Calculated properties

Within r2SCAN+rVV10, CuTiZr in I4mm, tetragonal is found to have a net magnetic moment of 0.00 μB per atom.